Simulation summary

Compound  System  Theory  Remark  Barrier to permeation (highest point of the easiest path through the glass, relative to the free gas) [eV]  Barrier to diffusion (highest point of the easiest path through the glass, relative to the lowest site) [eV]
SiO₂ in the amorphous state  one CO molecule, in the ring of 8 Si and 8 O atoms forming one cell's bottleneck, centred 2.08 Å from the nearest atom of the undisturbed network, closest approach 2.57 Å (O to O)  rev-vdW-DF2 on r2SCAN+rVV10 geometries  not checked against measurements; a learned potential made the glass  1.00  1.32